When an O atom (bonded to 1 In, 1 Ga and 1 Zn; 2.38 Å from the defect) at interstitial H (charge -1; as a hydroxyl; nearest metals Zn at 2.3 Å, Zn at 2.5 Å, Ga at 2.6 Å, Zn at 2.6 Å and Ga at 2.7 Å) in amorphous InGaZnO4 is calculated with r2SCAN (remark: not checked against measurements; a learned potential made the glass; metals trap two of the electrons, and in HSE06 such forms are almost never as stable as charge +1; without the cell's charged background, about 0.2 eV higher per unit of positive charge; with the core hole its sign may differ), the initial-state O 1s binding energy relative to the average for oxygen in the defect-free film is -0.53 eV and the O 1s binding energy shift in the initial-state approximation, relative to the same atom without the defect is -0.34 eV.

We ran r2SCAN on an O atom (bonded to 3 In and 1 Zn; 3.22 Å from the defect) at an O vacancy (charge +2; the missing O was bonded to 3 In and 1 Zn; nearest metals Zn at 2.1 Å, In at 2.4 Å, In at 2.6 Å, In at 2.7 Å and Zn at 2.8 Å) in non-crystalline In-Zn oxide of metal composition In:Zn = 1:1 (remark: not checked against measurements; a learned potential made the glass; without the cell's charged background, about 0.2 eV higher per unit of positive charge; with the core hole its sign may differ) and found that its initial-state O 1s binding energy relative to the average for oxygen in the defect-free film is 0.04 eV and its O 1s binding energy shift in the initial-state approximation, relative to the same atom without the defect is 0.15 eV.

We ran r2SCAN on an O atom (bonded to 1 In and 2 Ga; 2.62 Å from the defect) at an O vacancy holding one H (charge +1; as H on metal; the missing O was bonded to 1 In, 2 Ga and 1 Zn; nearest metals Ga at 1.8 Å, In at 2.0 Å, Ga at 2.5 Å, Zn at 2.6 Å and Ga at 3.7 Å) in amorphous mixed oxide of indium, gallium and zinc in the atomic proportions 1:2:1 (remark: not checked against measurements; a learned potential made the glass; without the cell's charged background, about 0.2 eV higher per unit of positive charge; with the core hole its sign may differ) and found that its initial-state O 1s binding energy relative to the average for oxygen in the defect-free film is 0.15 eV and its O 1s binding energy shift in the initial-state approximation, relative to the same atom without the defect is 0.34 eV.

When an O atom (bonded to 1 In and 2 Ga; 3.05 Å from the defect) at an O vacancy (charge 0; the missing O was bonded to 3 In; nearest metals In at 1.7 Å, In at 1.8 Å, In at 2.2 Å, In at 3.2 Å and Ga at 3.6 Å) in amorphous mixed oxide of indium, gallium and zinc in the atomic proportions 3:1:1 is calculated with r2SCAN (remark: not checked against measurements; a learned potential made the glass; with the core hole its sign may differ), the initial-state O 1s binding energy relative to the average for oxygen in the defect-free film is -0.07 eV and the O 1s binding energy shift in the initial-state approximation, relative to the same atom without the defect is 0.12 eV.

When an O atom (bonded to 3 In; to 4 In without the defect; 3.11 Å from the defect) at an O vacancy holding one H (charge -1; as H on metal; the missing O was bonded to 3 In and 1 Ga; nearest metals In at 2.1 Å, Ga at 2.2 Å, In at 2.5 Å, In at 2.7 Å and In at 3.7 Å) in non-crystalline In-Ga oxide of metal composition In:Ga = 3:1 is calculated with r2SCAN (remark: not checked against measurements; a learned potential made the glass; it may ionize in a larger cell; metals trap two of the electrons, and in HSE06 such forms are almost never as stable as charge +1; without the cell's charged background, about 0.2 eV higher per unit of positive charge; with the core hole its sign may differ), the initial-state O 1s binding energy relative to the average for oxygen in the defect-free film is -0.27 eV and the O 1s binding energy shift in the initial-state approximation, relative to the same atom without the defect is -0.33 eV.

When an O atom (neighbours Ga at 1.84 Å (which has 4 O), Ga at 1.87 Å (5 O), Zn at 2.08 Å (4 O), Zn at 2.17 Å (5 O); 2.47 Å from the defect) at an O vacancy (charge +2; the missing O was bonded to 3 Ga; nearest metals Ga at 2.4 Å, Ga at 2.5 Å, Ga at 2.6 Å, Ga at 2.8 Å and Zn at 3.0 Å) in non-crystalline Ga-Zn oxide of metal composition Ga:Zn = 2:1 is calculated with r2SCAN (remark: not checked against measurements; a learned potential made the glass; includes a lasting rearrangement of the glass; without the cell's charged background, about 0.2 eV higher per unit of positive charge; with the core hole its sign may differ), the initial-state O 1s binding energy relative to the average for oxygen in the defect-free film is 0.04 eV and the O 1s binding energy shift in the initial-state approximation, relative to the same atom without the defect is 0.46 eV.

We ran r2SCAN on an O atom (bonded to 2 In, 1 Ga and 1 Zn; 3.99 Å from the defect) at interstitial H (charge +1; as a hydroxyl; nearest metals Zn at 2.5 Å, In at 2.6 Å, Ga at 2.6 Å, In at 3.3 Å and Ga at 3.4 Å) in amorphous mixed oxide of indium, gallium and zinc in the atomic proportions 4:2:3 (remark: not checked against measurements; a learned potential made the glass; includes a lasting rearrangement of the glass; without the cell's charged background, about 0.2 eV higher per unit of positive charge; with the core hole its sign may differ) and found that its initial-state O 1s binding energy relative to the average for oxygen in the defect-free film is 0.10 eV and its O 1s binding energy shift in the initial-state approximation, relative to the same atom without the defect is -0.04 eV.

When an O atom (neighbours Zn at 2.00 Å (which has 4 O), Zn at 2.01 Å (4 O), In at 2.15 Å (6 O), Zn at 2.20 Å (5 O)) in non-crystalline In-Zn oxide of metal composition In:Zn = 2:1 (melt-quench model no. 2, without defects) is calculated with r2SCAN (remark: not checked against measurements; a learned potential made the glass), the initial-state O 1s binding energy relative to the average for oxygen in the defect-free film is 0.00 eV.

When an O atom (bonded to 3 In; 3.75 Å from the defect) at interstitial H (charge +1; as a hydroxyl; nearest metals In at 2.6 Å, Zn at 2.6 Å, In at 2.6 Å, In at 2.6 Å and In at 2.7 Å) in amorphous mixed oxide of indium, gallium and zinc in the atomic proportions 5:1:3 is calculated with r2SCAN (remark: not checked against measurements; a learned potential made the glass; without the cell's charged background, about 0.2 eV higher per unit of positive charge; with the core hole its sign may differ), the initial-state O 1s binding energy relative to the average for oxygen in the defect-free film is -0.72 eV and the O 1s binding energy shift in the initial-state approximation, relative to the same atom without the defect is 0.17 eV.

We ran r2SCAN on an O atom (bonded to 1 In, 1 Ga and 1 Zn; to 1 In, 2 Ga and 1 Zn without the defect; 3.12 Å from the defect) at an O vacancy (charge 0; the missing O was bonded to 3 In and 1 Ga; nearest metals Ga at 1.7 Å, In at 2.2 Å, In at 2.5 Å, In at 2.6 Å and Zn at 3.1 Å) in amorphous mixed oxide of indium, gallium and zinc in the atomic proportions 1:3:2 (remark: not checked against measurements; a learned potential made the glass; with the core hole its sign may differ) and found that its initial-state O 1s binding energy relative to the average for oxygen in the defect-free film is 0.49 eV and its O 1s binding energy shift in the initial-state approximation, relative to the same atom without the defect is -0.05 eV.

When an O atom (bonded to 3 In and 1 Zn; 3.05 Å from the defect) at interstitial H (charge -1; as H on metal; nearest metals Zn at 1.7 Å, Zn at 1.7 Å, In at 3.0 Å, In at 3.2 Å and Ga at 3.3 Å) in amorphous mixed oxide of indium, gallium and zinc in the atomic proportions 3:1:2 is calculated with r2SCAN (remark: not checked against measurements; a learned potential made the glass; the structure isn't a minimum in HSE06; usually not the lowest form at this charge; includes a lasting rearrangement of the glass; without the cell's charged background, about 0.2 eV higher per unit of positive charge; with the core hole its sign may differ), the initial-state O 1s binding energy relative to the average for oxygen in the defect-free film is -0.14 eV and the O 1s binding energy shift in the initial-state approximation, relative to the same atom without the defect is -0.10 eV.

We ran r2SCAN on an O atom (bonded to 1 Ga and 2 Zn; 3.35 Å from the defect) at an O vacancy holding one H (charge +1; as H on metal; the missing O was bonded to 1 In and 3 Zn; nearest metals Zn at 1.7 Å, Zn at 1.9 Å, In at 2.2 Å, Zn at 2.5 Å and Ga at 3.6 Å) in amorphous In-Ga-Zn oxide (In:Ga:Zn = 1:1:4) (remark: not checked against measurements; a learned potential made the glass; without the cell's charged background, about 0.2 eV higher per unit of positive charge; with the core hole its sign may differ) and found that its initial-state O 1s binding energy relative to the average for oxygen in the defect-free film is -0.45 eV and its O 1s binding energy shift in the initial-state approximation, relative to the same atom without the defect is 0.08 eV.